Simulation summary

According to RPBE//rev-vdW-DF2, the reaction acac* → CH3C(O)CHC(CH2)O* + H* on Al/Cu-terminated θ-CuAl2(101) (acac: acetylacetonate) has a forward activation barrier from the adsorbed reactant of 1.29 eV.
At the r2SCAN meta-GGA level, the P-H pair (P_Si–H_i) in tetragonal ZrSiO4 [I41/amd] (in its lowest form at each charge) (remark: not checked against measurements) shows a relaxation volume ΔV_rel of the 0 charge state of 0.2 Å^3, a strain derivative of the formation energy in charge state 0 under tensile biaxial strain in the (001) plane of 11 meV/%, a strain derivative of the defect formation energy for uniaxial stress along [100] (tensile strain positive), charge state 0, minimum over defect orientations of -3 meV/% and a strain derivative of the defect formation energy for uniaxial stress along [100] (tensile strain positive), charge state 0, maximum over defect orientations of 13 meV/%.
At the PBEsol on HSE06 geometries level, Al on Zr's site next to Si on Hf's site in HfZrO4 [Pc] (polar orthorhombic phase, Hf and Zr in alternate (001) planes, charge 0, spin 1/2, about C1 symmetry, nucleus: Al with 6 O at 1.91 to 2.12 Å, part of the defect, 4.34 Å from the atom with the most spin) (remark: a lower, rearranged state exists) shows a quadrupole coupling constant C_Q(²⁷Al) of 3.25 MHz and a net spin within the atom's Voronoi cell of 0.000 electrons.
According to HSE06 ΔSCF on r²SCAN+rVV10 geometries, a Zr atom (bonded to 4 N, and to O of the surface) of intact adsorbed Zr(NMe2)4 on dehydrated amorphous SiO2 surface exposing strained silicon atoms and bearing 1.4 free OH groups per square nanometer (coverage 0.69 per nm²) (remark: not checked against measurements; one small patch, and a learned potential made the glass; the surface is metastable, as it has a lower form; less sure for a transition metal in a compound) has a core-level binding-energy shift of Zr 3d5/2 with respect to Zr bonded to 4 N in Zr(NMe2)4 vapor of 1.99 eV.
According to harmonic transition-state theory on rev-vdW-DF2, the reaction RuCl2(CO)3* → RuCl(CO)3* + Cl* on Ru/Si-terminated CsCl-type RuSi(110) precovered with 16.5 Ru per nm² (0.97 nm² cell) (remark: this method missed its lab check on clean surfaces' barriers; the program warned about an electronic state; an adsorbed state may be short-lived; it may split as it lands; no saddle, as the path falls straight to the products; may be too fast, as any rise to the separated fragments isn't counted; further bonds break past the saddle) has a log10(k_f/s⁻¹) at 200 °C of 12.3, a log10(k_f/s⁻¹) at 300 °C of 12.2 and a log10(k_f/s⁻¹) at 400 °C of 12.2.
At the r²SCAN+rVV10 level, the reaction GaCl3(g) + NH2* → NH(GaCl2)* + HCl(g) (exchange with a surface group; the two bonds swap partners) at a surface In atom on InN(0001) with H background coverage around the reaction site (H on three top atoms in four, a neighbouring In bears H, 1.30 nm² cell) (remark: not checked against measurements; the surface rearranged as it relaxed) shows an adsorption energy prior to reaction, negative for binding of -2.31 eV.
At the ωB97M-V//ωB97X-D3(BJ) level, the gas-phase dissociation Mo(vtms)(CO)4 → Mo(vtms)(CO)3 + CO (vtms: vinyltrimethylsilane) (remark: not checked against measurements; a structure keeps a stray imaginary mode) shows a bond dissociation energy D_0 of 1.15 eV.
At the HSE06 hybrid DFT level, an Al atom (bonded to 1 Ga at 2.39 Å and 3 As at 2.46 to 2.47 Å; bonded to the added Ga; 3.5 Å into the Al0.25Ga0.75As from the interface) at Ga on As's site (charge -2; 5.0 Å into the Al0.25Ga0.75As from the interface) in a stack of pseudomorphic Al0.25Ga0.75As layer on a GaAs(001) substrate (remark: one small model of the interface; the alloy is an ordered stand-in) shows a q_IAO(Al) in the ground state of 0.22 e.
According to HSE06 hybrid DFT, a Mo interstitial (Mo_i) in wurtzite GaN [P63mc] (charge +3, spin 3/2, about Cs symmetry, nucleus: Mo with 6 N at 2.04 to 2.45 Å and 5 Ga at 2.44 to 2.69 Å, part of the defect and with the most spin) (remark: not checked against measurements) has a ⁹⁵Mo quadrupolar coupling constant C_Q of 0.89 MHz and an asymmetry of the EFG tensor of 0.04.
According to ωB97X-D3(BJ), the transition state of the gas-phase silylation Ti(CH3)Cl3 + SiH2Cl2 → Ti(SiHCl2)Cl3 + CH4 (singlet path) has a d(H–C) of the forming bond of 1.44 Å and a MBO(H···C) for the bond being formed of 0.34.
At the harmonic transition-state theory on rev-vdW-DF2 level, the reaction SiH3Cl* → SiH2Cl* + H* on Si-terminated tetragonal WSi2(112) precovered with 14.5 Si per nm² (1.24 nm² cell) (remark: this method missed its lab check on clean surfaces' barriers; the surface itself rearranges; the layer rearranges into a lower form than its reference; the search may have missed a lower arrangement of the layer) shows a log10 of the reactive sticking probability at 300 °C of -1.4.
At the rev-vdW-DF2 level, the reaction Cu(P(CH3)3)(acac)* + H* → Cu(P(CH3)3)* + Hacac* on Al/Cu-terminated η2-CuAl(001) (axes b < c < a) (Hacac: acetylacetone (enol), acac: acetylacetonate) (remark: this method puts whole depositions too far uphill) shows a ΔE of reaction with adsorbates at infinite separation of -0.44 eV.
At the DFT (PBEsol) level, cubic ZrC [Fm-3m] (in tension along [100], other stresses relaxed) (remark: past the first instability in r2SCAN) shows a tensile stress (true) at 10% extension of 27.5 GPa, a tensile stress (true) at 12.5% extension of 30.2 GPa, a tensile stress (true) at 15% extension of 32.0 GPa, a tensile stress (true) at 17.5% extension of 32.9 GPa, a tensile stress (true) at 20% extension of 33.3 GPa and a tensile stress (true) at 22.5% extension of 33.1 GPa.
According to DFT (PBEsol), a (110) superlattice of perovskite BaTiO3 and BaSnO3 (1 and 1 cation planes in turn, stress-free, space group P4mm, pseudocubic axes a ≤ b) (remark: not checked against measurements) has an average a-axis polar displacement of titanium atoms of 0.000 Å, a mean Ti polar displacement along the b axis of 0.000 Å, an avg. Ti polar shift ∥ c of 0.184 Å and an ionic polarisation (point-charge model, formal valences) of 13.7 μC/cm2.
According to PBEsol at r²SCAN's lattice, the C-N pair (CO–NO) in polar orthorhombic HfO2 [Pca21] (charge -1, at a 4-fold site of O, C1 symmetry) has a bond length r(C–N) in the defect centre of 1.587 Å.
At the DFT (PBEsol) level, polar orthorhombic (Pca21) HfO2 with Gd on 12.5% of the cation sites and F on 6.25% of the anion sites (stress-free, one quasi-random Hf28Gd4O60F4 cell) shows an average low-frequency dielectric constant at constant strain of 21.8, a long-axis (a) static dielectric constant, strain-clamped of 19.7, a strain-clamped static dielectric constant ε_bb of 23.2 and a low-frequency dielectric constant along [001], the polar axis, at constant strain of 22.7.
At the LAK on r²SCAN geometries level, P-4m2 InAlP2 doped with 3.4×10^20 cm^-3 S on P sites (1.56% substitution) (ordered alloy, periodic array of neutral dopants, at the undoped r2SCAN lattice, no spin-orbit coupling) (remark: the same calculation in HSE06 missed its lab check; the sampled k-points may miss some valleys) shows an optical effective mass m*_opt of the dopant-free host with as many extra electrons and a uniform neutralizing background of 0.453 m_e and an unscreened plasma frequency of the undoped host with the same number of electrons in a jellium background of 1.02 eV.
At the optB88-vdW//rev-vdW-DF2 level, RuCl2(CO)3* → RuCl2(CO)2* + CO* on Ru(0001) precovered with 7.9 O atoms/nm² (1.02 nm² cell) (remark: the same calculation in rev-vdW-DF2 missed its lab check on clean surfaces' barriers) shows a forward activation barrier from the adsorbed reactant of 0.52 eV, an E_TS relative to the gas-phase reactant of -2.24 eV and a TS energy shift, covered minus clean surface, gas-referenced of 2.31 eV.
At the HSE06 on r²SCAN+rVV10 geometries level, Mg-substituted wurtzite ZnS (41.7% cation-site substitution) (stress-free, one quasi-random Zn28Mg20S48 cell, uniform polarization reversal through the layered hexagonal structure) (remark: not checked against measurements) shows a polarization switching barrier of 228.7 meV per formula unit.
At the r²SCAN ΔSCF on r²SCAN+rVV10 geometries level, a Cl atom (bonded to Hf) of intact adsorbed HfCl4 on hydroxylated anatase TiO2(001) at a terminal OH coverage of 4.7 nm⁻² (coverage 0.78 per nm²) (remark: not checked against measurements; the real surface's full reconstruction is left out) shows a ΔBE(Cl 2p3/2) vs. Cl bonded to Hf in HfCl4(g) of -1.99 eV, a Cl 2p3/2 binding-energy shift excluding final-state relaxation, relative to Cl bound to Hf in gaseous HfCl4 of -0.79 eV and a final-state contribution to the Cl 2p3/2 core-level shift relative to Cl bonded to Hf in gas-phase HfCl4 of -1.20 eV.
According to r²SCAN + dilute-defect thermodynamics, MoSi2 [I4/mmm] (0.2 at.% excess Si) (remark: this method missed its lab check on diffusion in compounds; a lower path may exist; may not be converged with the cell's size) has an apparent c-axis diffusion activation energy at 300 °C, Si antisite–vacancy complex mechanism, formation plus migration of 6.61 eV, an effective activation energy of Mo interstitial diffusion along the c axis at 300 °C (formation + migration) of 13.97 eV and an effective activation energy of Si interstitial diffusion along the c axis at 300 °C (formation + migration) of 6.58 eV.
According to ωB97X-D3(BJ), the protolytic elimination of HBr from SiBr3OCH3 + CH3OH to form SiBr2(OCH3)2 in the gas phase has a r(Si–O) for the bond formed in the first product of 1.61 Å, a MBO(Si–O) for the new bond in the first product of 1.31, a Si Hirshfeld charge (first product) of 0.43 e, a length of the newly formed H–Br bond in the second product of 1.42 Å and a Mayer bond order of the new H-Br bond in the second product of 0.99.
According to optB88-vdW, orthorhombic P [Cmce] (black-phosphorus-type structure, axes a < c < b, in tension along [100], other stresses relaxed) (remark: past the first instability in r2SCAN+rVV10) has a tensile stress (true) at 22.5% extension of 16.7 GPa, a tensile stress (true) at 25% extension of 17.0 GPa, a tensile stress (true) at 27.5% extension of 16.7 GPa and a tensile stress (true) at 30% extension of 16.1 GPa.
According to r²SCAN+rVV10, H2O2 adsorbed on hydroxylated wurtzite ZnO(0001), with 5.6 bridging OH per nm² (coverage 0.92 per nm², intact) (remark: the slab has an unscreened polarization field; at best metastable, as a reacted form is lower in r2SCAN+rVV10; a bond of the surface opens) has an adsorbate net charge from Bader analysis of -0.08 e and an adsorption-induced vacuum level shift of 0.92 eV.
At the r2SCAN meta-GGA level, a Ga atom (with a share of the trapped electrons; neighbours O at 1.90, 1.94 and 1.99 Å; nearest metal Zn at 2.68 Å; 1.66 Å from the defect) at an O vacancy holding one H (charge -1; as H on metal; the missing O was bonded to 1 In, 1 Ga and 2 Zn; nearest metals Zn at 1.6 Å, Ga at 1.7 Å, Zn at 2.0 Å, In at 2.6 Å and Zn at 3.2 Å) in amorphous In-Ga-Zn oxide (In:Ga:Zn = 4:2:3) (remark: not checked against measurements; a learned potential made the glass; it may ionize in a larger cell; metals trap two of the electrons, and in HSE06 such forms are almost never as stable as charge +1; without the cell's charged background, about 0.2 eV higher per unit of positive charge; with the core hole its sign may differ) shows an initial-state Ga 1s core-level shift (CLS) from the mean Ga binding energy in the defect-free film of 0.19 eV and a Ga 1s binding energy shift in the initial-state approximation, relative to the same atom without the defect of -0.34 eV.
According to optB88-vdW//rev-vdW-DF2, SiHCl3 adsorbed on Ni/Si-terminated NiSi(111) precovered with 1.3 iPr-amd per nm² (1.54 nm² cell, iPr-amd: N,N'-diisopropylacetamidinate) (remark: the same calculation in rev-vdW-DF2 missed its lab check on clean surfaces; the clean surface's cell may differ in width) has an adsorption energy penalty vs. the clean surface (positive = weaker binding) of -0.16 eV.
At the rev-vdW-DF2 with HSE06 band edges level, Er on the Al site (ErAl) in alpha-AlF3 (with the pure elements as reservoirs) (remark: not converged with the cell's size; the guest's 4f shell is frozen; not checked against measurements) shows a midgap formation energy of -0.74 eV and a stable charge state q at midgap E_F of 0.00 e.
At the r2SCAN meta-GGA level, a free-standing wire, 0.48 nm across and running along [0001], of hexagonal NbSi2 [P6222] (8 atoms per repeat, as Nb3Si5, in a competing spin state with moments of up to 0.2 μB that sum to 0.09 μB) (remark: partly reconstructed from the ideal cut) shows a ΔE per 8-atom cell with respect to the non-spin-polarized state of -0.005 eV.
According to HSE06 hybrid DFT, Mg on Si's site next to N on C's site in 4H-SiC [P63mc] (4H polytype, charge +1, spin 1, on the hexagonal site of C and the quasi-cubic site of Si, about Cs symmetry, nucleus: Mg with 1 N at 2.04 Å and 3 C at 2.13 to 2.14 Å, part of the defect, 2.13 Å from the atom with the most spin) (remark: the isotropic part lacks core polarization) has a ²⁵Mg isotropic hyperfine coupling constant of 11.5 MHz and an anisotropic ²⁵Mg hyperfine coupling constant b (A∥ = a + 2b) of 1.80 MHz.
According to r²SCAN+rVV10//rev-vdW-DF2, the reaction cyclo[CH(SiH3)CHCHCHCH]* → cyclo[CH(SiH2)CHCHCHCH]* + H* on Si-terminated Mo5Si3(110) (remark: the same calculation in rev-vdW-DF2 missed its lab check; it probably has a faster way to split; no saddle was found on the path) has a top of the proposed energy profile, referenced to the adsorbed reactant of 0.20 eV and a peak energy of the proposed reaction pathway with respect to the gaseous reactant of -1.75 eV.
At the binary-encounter-Bethe (BEB) theory on G0W0 levels//ωB97X-D3(BJ) level, gaseous Zr(SiMe3)Cl3 (name: trichloro(trimethylsilyl)zirconium) (remark: not checked against measurements) shows a total electron-impact ionization cross section at 70 eV of 28.1 Å², a total electron-impact ionization cross section at 100 eV of 26.8 Å², a total electron-impact ionization cross section at 200 eV of 20.6 Å², a total electron-impact ionization cross section at 500 eV of 11.8 Å² and a total electron-impact ionization cross section at 1000 eV of 7.05 Å².
According to binary-encounter-Bethe (BEB) theory on G0W0 levels//ωB97X-D3(BJ), gaseous Si(CH2tBu)Cl3 (name: trichloro(neopentyl)silane) (remark: this method missed its lab check) has a maximum total ionisation cross section by electron impact of 27.1 Å².